chalcopyrite BeSiAs2 in I-42d; r2SCAN+rVV10; theoretical density: 4.13 g/cm3; formation energy ΔE_cp relative to the most competing phases: -118 meV per atom; atomisation energy per atom: 4.00 eV per atom
Ba₃In₂P₄ in C2/c; HSE06; calculated bandgap energy: 1.82 eV
Si3As2O9 in P63/m; r²SCAN; modulus of rigidity: 32 GPa; Young modulus: 70 GPa
2H-silver ferrite, temperature: 300, mass of: Ag, mass: 300.0; Boltzmann equation in r2SCAN+U, with Ag's mass set to 300 (remark: without scattering by spins); lattice thermal conductivity along the b axis at 300 K (BTE, r2SCAN+U) with the atomic mass of one element modified: 17.83 W m⁻¹ K⁻¹; r²SCAN+U Boltzmann transport lattice thermal conductivity κ_lat along c at 300 K with one element assigned a different mass: 21.75 W m⁻¹ K⁻¹
β′-molybdenum trioxide in P2₁/c; r²SCAN; incompressibility: 34 GPa
Ga₂AlN₃ in Cmc2₁, (100) face; r2SCAN+rVV10; E_vac − E_VBM: 6.19 eV
Sr₂(CN₂)F₂ in P-3m1; HSE06; V/N: 16.9 Å3/atom
FeCrTeO₆ in P4₂nm; Boltzmann equation in the hybrid HSE06; coherence (tunnelling) conductivity normalised to total κ_L at 300 K (HSE06 + BTE): 1.36 %; average fractional linewidth Γ/ω at T = 300 K from the HSE06 phonon BTE: 0.87 %
CaMnSnO₄ in Imma; r2SCAN+U; incompressibility: 129 GPa
LiSi₂N₃ in Cmc2₁; HSE06; lattice thermal conductivity along the a axis at 300 K from the Boltzmann transport equation with HSE06: 50.15 W m⁻¹ K⁻¹; bb component of the lattice thermal conductivity tensor at 300 K (BTE with HSE06 force constants): 68.90 W m⁻¹ K⁻¹; κ_L along c at 300 K (HSE06, phonon BTE): 65.84 W m⁻¹ K⁻¹; Λ at κ_cum/κ_L = 0.5 (HSE06 phonon BTE, 300 K): 134.5 nm; average lattice thermal conductivity without isotope scattering at 300 K from the Boltzmann transport equation using HSE06: 64.71 W m⁻¹ K⁻¹; HSE06-BTE ratio of four-phonon to total scattering for heat-conducting modes at T = 300 K: 6.7 %
RuAsTe in P21/c; r2SCAN+rVV10; highest principal lattice thermal conductivity (LTC) at 300 K from an r2SCAN phonon BTE calculation: 25.77 W m⁻¹ K⁻¹
Zr₆Sn₂O in P4/mnc; r²SCAN; ratio of the two largest principal plasma energies (smaller/larger): 0.92; α_sol (flat surface): 43 %; T_vis (daylight, 200 nm thick film): 0.00 %; plasmonic quality factor −ε_1/ε_2 at 555 nm: 0.00; reflectivity at 555 nm: 49 %; polarization contrast in reflectance at 555 nm: 5 points
SnP₂Se₃S₃ in R3; r2SCAN+rVV10; modulus of rigidity: 16 GPa; Young modulus: 39 GPa
potassium triniobate in Cmcm; r²SCAN; modulus of rigidity: 26 GPa; Young modulus: 68 GPa
CuPt-type In₀.₅Ga₀.₅P; HSE06; lattice thermal conductivity along the most conductive direction at 300 K from the Boltzmann transport equation with HSE06: 50.86 W m⁻¹ K⁻¹
Y3CSb in P4/mbm; r2SCAN, from the optical spectrum; conduction-electron plasma energy: 3.38 eV
Hf₂ZrC₂ in R-3m; the Boltzmann equation for a metal (r2SCAN, scaled by Ziman's formula, with PBEsol's spin-orbit correction); Ziman resistivity ρ_e-ph at T = 77 K: 3.72 μΩ·cm
Sr₃In₂ in I4/mmm; r2SCAN+rVV10; average interband ε_2 from 800 to 2500 nm: 25.7; spectrally averaged (700–1350 nm) volume-normalised absorption of a small nanosphere in water: 6.8 μm² per μm³; spectrally averaged (400–700 nm) volume-normalised absorption of a small nanosphere in water: 38.5 μm² per μm³
Sc₄Co₇Ge₆ in Im-3m; r²SCAN; theoretical density: 7.18 g/cm3; formation energy ΔE_cp relative to the most competing phases: -27 meV per atom; atomisation energy per atom: 4.80 eV per atom; total density of states (TDOS) at E_F: 0.30 per eV per atom
CsNaHfTe3 in Cmcm; r²SCAN; calculated bandgap energy: 0.55 eV
Cu2HgSiTeS3 in Cm; HSE06; calculated bandgap energy: 1.24 eV
AgMg₂AlTe₄ in I-42m; G0W0@r2SCAN; electron complexity factor (G0W0): 0.9; minimum eigenvalue of the G0W0 electron effective mass tensor: 0.17 mₑ; m_e* (G0W0, heaviest direction): 0.17 mₑ; assured Fermi surface complexity factor for electrons from G0W0: 0.9; assured electron density-of-states effective mass (G0W0): 0.16 mₑ
CdC₆O₂N₁₀H₈ in P2₁/c; r2SCAN+rVV10; modulus of rigidity: 5 GPa; Young modulus: 13 GPa
LaRh₆Si₄ in P-6m2; r²SCAN; theoretical density: 8.89 g/cm3; formation energy ΔE_cp relative to the most competing phases: -25 meV per atom; atomisation energy per atom: 6.05 eV per atom; total density of states (TDOS) at E_F: 0.31 per eV per atom